Relaxed structures from a DFT study of a free-standing (011) film of 8 cation layers cut from polar orthorhombic (Pca21) ZrO2; polar axis c, with 1 HF taken up on each face per 38 Å² cell

They can include metastable forms, forms that only their symmetry keeps from distorting, and reference structures, such as a clean host or a free molecule. Many lattices were held, and may come from another functional. Learned potentials proposed many of the starting structures, and made any amorphous part.

A film (2 F, 2 H, 32 O and 16 Zr atoms), relaxed in r2SCAN+rVV10:
52
Lattice="5.2732 0 0 0 7.1749 0 0 0 31.2" pbc="T T F"
H 4.738 7.149 7.012
O 5.171 6.714 7.747
O 4.159 1.754 9.531
Zr 0.184 0.093 9.609
O 1.441 1.767 9.567
F 3.65 4.514 9.913
O 0.974 5.254 9.937
Zr 0.218 3.335 10.075
O 4.032 6.905 11.132
Zr 2.883 1.635 11.184
O 1.41 0.09 11.477
Zr 2.457 5.428 11.486
O 1.742 3.382 11.64
O 4.509 2.871 11.75
O 3.838 5.139 13.064
O 1.23 5.411 13.23
Zr 5.104 7.075 13.155
O 3.345 1.068 13.251
Zr 0.182 3.578 13.448
O 0.757 1.574 13.764
O 4.159 3.345 14.956
O 1.562 3.592 15.049
Zr 2.845 5.244 15.007
Zr 2.531 1.706 15.074
O 4.582 6.531 15.078
O 1.922 6.934 15.536
O 3.807 1.548 16.713
O 1.185 1.783 16.839
Zr 5.144 3.404 16.949
O 3.41 4.727 16.925
Zr 0.129 7.144 16.912
O 0.766 5.171 17.267
O 4.071 6.93 18.498
Zr 2.765 1.632 18.616
Zr 2.446 5.346 18.649
O 1.419 0.008 18.678
O 4.526 2.854 18.788
O 1.817 3.362 19.031
O 3.838 5.075 20.18
O 3.344 1.103 20.541
O 1.223 5.37 20.504
Zr 5.055 7.002 20.462
Zr 0.125 3.503 20.669
O 0.752 1.54 20.979
Zr 2.813 5.141 21.988
O 3.945 3.333 22.077
Zr 2.468 1.782 22.326
O 1.458 3.57 22.327
O 4.404 6.415 22.26
O 1.79 6.843 22.769
H 0.836 6.717 22.962
F 2.909 1.739 24.188
